DFT results

compound, system, theory, remark, result
clean m-HfO₂(-111), "surface Hf atom (bonded to 6 O, and to O of the adsorbate; 1.3 Å below the adsorbate-free surface's top heavy atom; one of 2 alike) beside reacted HCOOH (split into CHO2 (on Hf) and H (on O)), surface coverage 0.76 nm⁻²", r2SCAN+rVV10, other products may be lower, shortest Hf–O bond 2.05 Å; length of the longest hafnium–oxygen bond 2.22 Å; Hf–O bond length to the adsorbate 2.17 Å
α-cristobalite SiO₂(101) surface with 4.9 single silanol groups per nm², "Hf atom (in C3H11HfO3Si; bonded to 3 O, and to 2 O of the surface) of the adsorbed product of the step Hf-O-H* + SiMe3(NMe2) → Hf-O-SiMe3* + HNMe2 (earlier: HfCl4 binds at O-H and loses Cl as HCl, then H2O replaces the grafted group's Cl with OH, releasing HCl (three times)), surface coverage 0.61 nm⁻²", r2SCAN+rVV10, the product may have lower forms, shortest Hf–O bond 1.92 Å; length of the longest hafnium–oxygen bond 2.02 Å; minimum Hf–O bond distance to the substrate 1.94 Å; maximum Hf–O bond distance to the substrate 2.40 Å; height h above the top non-H atom of the adsorbate-free slab 1.2 Å
"TiN(111), with a full layer of O in the places of the next N, and H on one O in three", "Hf atom (bonded to 4 O, and to O of the surface) of intact adsorbed Hf(OMe)4, coverage 1.08 per nm²", r2SCAN+rVV10, an idealized termination, shortest Hf–O bond 1.93 Å; length of the longest hafnium–oxygen bond 2.01 Å; Hf(adsorbate)-O(surface) bond distance 2.16 Å; height h above the top non-H atom of the adsorbate-free slab 2.2 Å
Ru(0001) with one hcp-bound O atom per four top-layer Ru atoms (2×2 periodicity), "Hf atom (bonded to 4 O, and to O and Ru of the surface) of intact adsorbed Hf(OMe)4, surface coverage 0.99 nm⁻²", r2SCAN+rVV10, -, shortest Hf–O bond 1.91 Å; length of the longest hafnium–oxygen bond 2.15 Å; Hf(adsorbate)-O(surface) bond distance 2.20 Å; Hf(adsorbate)-Ru(surface) bond distance 2.79 Å; height h above the top non-H atom of the adsorbate-free slab 1.5 Å